Calculated properties

TASK on r2SCAN+rVV10 geometries predicts that a wurtzite-type Al$_{0.67}$Sc$_{0.33}$N(0001) capacitor with Ti-terminated TiN(111) electrodes at zero bias (8 cation monolayers, minority cation in zigzag chains, rock-salt TiN adapted to the film's in-plane lattice, sharp single-domain model, top contact with its interfacial metal plane replaced by Ta, polarization pointing from the top interface toward the bottom) (remark: the same calculation in HSE06 missed its lab check; the electrode is strained by up to 5.6%; an electrode reconstructed) has an electron barrier (interface that the polarization points away from) of 1.01 eV, an electron barrier (interface that the polarization points toward) of 2.08 eV, a hole barrier (interface that the polarization points away from) of 3.02 eV and a hole barrier (interface that the polarization points toward) of 1.95 eV.
PBEsol on r2SCAN+rVV10 geometries gives a shorted metal-ferroelectric-metal structure of Pca2_1 HfO$_{2}$(001) with W(110) as top and bottom electrodes (8 cation planes thick, bcc W strained to fit the film, abrupt single-domain model, polarization counted from cubic fluorite, with 1/2 O removed for each outermost cation at its top interface, polarized away from the top interface) (remark: the same calculation in HSE06 missed its lab check) an electron barrier (interface that the polarization points away from) of 1.58 eV, an electron barrier (interface that the polarization points toward) of 2.09 eV, a hole barrier (interface that the polarization points away from) of 2.83 eV and a hole barrier (interface that the polarization points toward) of 2.32 eV.
r2SCAN+rVV10 gives a slab of Pca2_1 Hf$_{0.5}$Zr$_{0.5}$O$_{2}$(111) in contact on both sides with the (111) surface of short-circuited platinum electrodes (6 cation planes thick, ordered alloy, fcc Pt strained to fit the film, abrupt single-domain model, polarization counted from cubic fluorite, with 1/2 H added for each outermost cation at its top interface, polarized toward the top interface) (remark: the same calculation in HSE06 missed its lab check; an electrode reconstructed) an electron barrier (interface that the polarization points away from) of 2.39 eV, an electron barrier (interface that the polarization points toward) of 2.15 eV, a hole barrier (interface that the polarization points away from) of 2.20 eV and a hole barrier (interface that the polarization points toward) of 2.43 eV.
HSE06 band edges on the r2SCAN+rVV10 line-up predicts that a metal–ferroelectric–metal stack (P4mm PbZr$_{0.5}$Ti$_{0.5}$O$_{3}$ (001) film, IrO$_{2}$ (101) electrodes with O termination, short-circuited) (11 cation planes thick, ending in (Zr,Ti)O2, ordered alloy, rutile IrO2 strained to fit the film, abrupt single-domain model) (remark: this method missed its lab check; the electrode is strained by up to 5.9%; an electrode reconstructed) has an electron barrier (interface that the polarization points away from) of 2.28 eV, an electron barrier (interface that the polarization points toward) of 1.13 eV, a hole barrier (interface that the polarization points away from) of 1.25 eV and a hole barrier (interface that the polarization points toward) of 2.40 eV.
spin-polarized r2SCAN+rVV10 on geometries relaxed without spin predicts that (001)-oriented polar orthorhombic HfO$_{2}$ (space group Pca2_1) between short-circuited titanium-terminated TiB$_{2}$(0001) electrodes (film: 8 cation layers, single domain, electrodes: AlB$_{2}$-type TiB$_{2}$ strained to film, interfaces: abrupt, polarization reference: cubic fluorite) (remark: the same calculation in HSE06 missed its lab check) has an electron barrier (interface that the polarization points away from) of 1.09 eV, an electron barrier (interface that the polarization points toward) of 0.66 eV, a hole barrier (interface that the polarization points away from) of 3.85 eV and a hole barrier (interface that the polarization points toward) of 4.28 eV.
spin-polarized r2SCAN+rVV10 on geometries relaxed without spin predicts that (001)-oriented tetragonal P4mm PbTiO$_{3}$ sandwiched between SrO-terminated SrRuO$_{3}$(001) (bottom) and Ir(001) (top), with the electrodes shorted (17 cation planes with TiO$_{2}$ terminal layers, cubic perovskite SrRuO$_{3}$ plus fcc Ir taking the film's in-plane lattice constant, abrupt single-domain, final polarization downward from spontaneous switching of the opposite starting polarity) (remark: the same calculation in HSE06 missed its lab check; carriers spilled into the film in r2SCAN+rVV10, so barriers and fields reflect a pinned band edge, not the interface) has an electron barrier (interface that the polarization points away from) of 0.52 eV, an electron barrier (interface that the polarization points toward) of -0.30 eV, a hole barrier (interface that the polarization points away from) of 1.47 eV and a hole barrier (interface that the polarization points toward) of 2.29 eV.
TASK on r2SCAN+rVV10 geometries predicts that a shorted metal-ferroelectric-metal structure of Pca2_1 Hf$_{0.5}$Zr$_{0.5}$O$_{2}$(001) with Pd(110) as top and bottom electrodes (8 cation layers thick, ordered alloy, fcc Pd strained to match the film, abrupt interfaces, single domain, polarization relative to cubic fluorite) (remark: the same calculation in HSE06 missed its lab check; an electrode reconstructed) has an electron barrier (interface that the polarization points away from) of 2.98 eV, an electron barrier (interface that the polarization points toward) of 3.47 eV, a hole barrier (interface that the polarization points away from) of 2.36 eV and a hole barrier (interface that the polarization points toward) of 1.86 eV.
PBEsol on r2SCAN+rVV10 geometries gives (001)-oriented polar orthorhombic ZrO$_{2}$ (space group Pca2_1) between short-circuited boron-terminated TiB$_{2}$(0001) electrodes (film: 8 cation layers, single domain, electrodes: AlB$_{2}$-type TiB$_{2}$ strained to film, interfaces: abrupt, polarization reference: cubic fluorite) (remark: the same calculation in HSE06 missed its lab check) an electron barrier (interface that the polarization points away from) of 1.33 eV, an electron barrier (interface that the polarization points toward) of 1.96 eV, a hole barrier (interface that the polarization points away from) of 2.56 eV and a hole barrier (interface that the polarization points toward) of 1.93 eV.
spin-polarized r2SCAN+rVV10 on geometries relaxed without spin gives a shorted metal-ferroelectric-metal structure of Pca2_1 Hf$_{0.5}$Zr$_{0.5}$O$_{2}$(001) with Mo(110) as top and bottom electrodes (8 cation planes thick, ordered, bcc Mo electrode strained to the film, abrupt single-domain, cubic fluorite reference for P, outermost cation plane at the top interface fully replaced by V, 1/2 O excess per outermost cation there, P oriented away from the top interface) (remark: the same calculation in HSE06 missed its lab check; sensitive to spin) an electron barrier (interface that the polarization points away from) of 2.69 eV, an electron barrier (interface that the polarization points toward) of 1.46 eV, a hole barrier (interface that the polarization points away from) of 1.93 eV and a hole barrier (interface that the polarization points toward) of 3.16 eV.
HSE06 band edges on the r2SCAN+rVV10 line-up gives a short-circuited Ru(0001)/wurtzite Al$_{0.67}$Sc$_{0.33}$N(0001)/Ru(0001) capacitor (hcp ruthenium contacts strained to fit a film 10 cation layers thick, ordered alloy with the less common cation in zigzag chains, sharp interfaces, single polarization domain) (remark: this method missed its lab check) an electron barrier (interface that the polarization points away from) of 1.77 eV, an electron barrier (interface that the polarization points toward) of 2.09 eV, a hole barrier (interface that the polarization points away from) of 2.47 eV and a hole barrier (interface that the polarization points toward) of 2.15 eV.